Simulation summary

Crystal & Space group & Case & Method & Remark & Result \\
\hline
the gas-phase protolysis In(CH3)Cl2 + HCl → InCl3 + CH4 & - & - & CCSD(T)//ωB97X-D3(BJ) & - & reaction enthalpy at 298 K -100.1 kJ/mol \\
B1 magnesium oxide & - & V_Mg–Ti_Mg, charge +2, spin 1, about C2v symmetry, nucleus: O with 6 Mg at 2.08 to 2.14 Å, 2.94 Å from the atom with the most spin, mean of 2 alike & PBEsol on HSE06 geometries & HSE06, which gave the structure, may spread the hole too far & isotropic ¹⁷O hyperfine coupling a -0.72 MHz; axial ¹⁷O hyperfine coupling b (A∥ = a + 2b) -3.62 MHz; quadrupole coupling eQVzz/h of ¹⁷O -0.85 MHz; net spin on the atom (in its Voronoi cell) 0.047 electrons \\
ruthenium (Ru) & P63/mmc & F-S pair (F off-centre on a vacant Ru site and S on Ru's site), separated by 2.58 Å, their lattice sites by 2.65 Å, no host atom adjacent to both, 2 Ru around F, 96-site supercell & r²SCAN & this method missed its lab check on indium's pairs in Cu and Ag; may include binding to the vacancy beside F; the interaction reaches far, so further shells and periodic images may matter & binding energy (positive if they attract) 1.414 eV \\
O-covered Ta(110) at a coverage of 3.3 O atoms/nm², starting from the clean surface & - & reaction O(g) → O(surface), surface unit cell of 0.92 nm² & RPBE//r²SCAN+rVV10 & r2SCAN+rVV10 missed its lab check & mean reaction energy (from zero up to this coverage) -7.55 eV \\
transition state of the gas-phase ligand exchange MoO2(acac)2 + SiH2I2 → MoO2(acac)I + SiH2IOC(CH3)(CHC(CH3)(O)) & - & singlet path; acac: acetylacetonate & ωB97X-D3(BJ) & - & Mo-O distance (breaking bond) 1.99 Å; Mo-O Mayer bond order (breaking bond) 0.57; Si-I distance (breaking bond) 2.77 Å; Si-I Mayer bond order (breaking bond) 0.66; Mo-I distance (forming bond) 3.94 Å; Mo-I Mayer bond order (forming bond) 0.11 \\
amorphous oxide of In and Zn in the atomic ratio 1:3 & - & Zn atom (neighbours O at 2.01, 2.06, 2.10 and 2.25 Å; H at 1.63 Å; nearest metal Zn at 3.14 Å; 1.63 Å from the defect) at an O vacancy with one H 2.1 Å away (charge -1; as H on metal; the missing O was bonded to 2 In and 2 Zn; the metals nearest to the vacant site are Zn at 1.7 Å, In at 2.0 Å, Zn at 2.3 Å, In at 2.6 Å and Zn at 2.6 Å) & r²SCAN & such values missed their lab check; a learned potential made the glass; it may ionize in a larger cell; metals trap two of the electrons, and in HSE06 such forms are almost never as stable as charge +1 & quadrupole coupling C_Q of ⁶⁷Zn -24.3 MHz; field-gradient asymmetry η 0.46 \\
aqueous oxidation of the Si-Si bond of SiH3-SiH3 (a cluster model of silicon) by H2O2 with H3O⁺ & - & 3 additional explicit water molecules, 1 M preassociated etchant, single-step oxidation & ωB97M-V/C-PCM//B3LYP-D4 & this method missed its lab check; the change with temperature is unreliable; another saddle is lower in this method & log10 of the Eyring rate per bond in s⁻¹ (80 °C, 1 mol/L of preassociated etchant) -9.2 \\
ceria (CeO2) & Fm-3m & Sc on Ce's site, net spin 3 μB at charge +2 and 2 μB at charge +1 & r²SCAN & the same atoms are lower as another defect; from an extrapolated curve; such values missed their lab check & relaxation energy (charge +2, from the geometry of charge +1) 0.73 eV; Huang Rhys factor (charge +2, from the geometry of charge +1) 23 \\